Simulation summary

- InGa$_3$As$_2$Sb$_2$ (Pmm2), neutral missing gallium atom (site 1 of 2), 32-atom supercell, referenced to the pure elements: DFT (r2SCAN) defect formation energy 2.70 eV
- Ba$_5$Ag$_3$ (Fmmm), neutral native barium interstitial, 32-atom supercell, Ba-rich conditions: MACE-MPA-0 (machine-learned potential) defect formation energy 1.75 eV
- SrZnSi (P6$_3$/mmc), neutral missing strontium atom, 24-atom supercell, referenced to the pure elements: r2SCAN+SOC defect formation energy 3.66 eV
- La$_8$GeSe$_7$ (I4/mmm), neutral germanium on the selenium site (site 1 of 3), 32-atom supercell, referenced to the pure elements: DFT (r2SCAN) defect formation energy 2.02 eV